HSE06 hybrid DFT gives Y2Sc4P2As3Sb in Cm a volume of 22.0 Å³ per atom.
r2SCAN meta-GGA predicts that a neutral Vac_O center in Zr2O in P-3m1 (periodic cell with 27 atoms) has a mean outward shift of the defect site's first shell of neighbours of 0.016 Å and a largest shift of a host atom of 0.018 Å.
PET-MAD-S 1.6 (machine-learned potential) predicts that Ti3Se4 in C2/m has a volume of 19.7 Å³ per atom.
DFT (PBEsol) predicts that FeCoZn (100) in I4mm (11.4 Å thick layer) has a surface energy of 2.37 J/m².
PBEsol+SOC predicts that Mn3Ir (111) in Pm-3m (4.1 Å thick layer) (remark: doubtful: the cells may be in different spin or electronic states, so their differences needn't come from the stated change) has a net magnetic moment of 0.00 μB per atom.
r2SCAN+SOC predicts that YTi2Rh2 in I4/mmm has a density of states within about 0.4 eV of the Fermi level of 0.869 states/eV per atom.
HISS+SOC gives a (10-10) film of Nb2RuAl3 (about 13 Å thick (on the ordered crystal's own axes)) a work function of 4.14 eV.
r2SCAN meta-GGA gives Ti2TaCu6 (11-20) in P6/mmm (10.9 Å thick layer) a mean distance to the nearest neighbour of 2.463 Å, a distance between the film's outermost nuclei of 9.708 Å and a shortest distance between two atoms of 2.394 Å.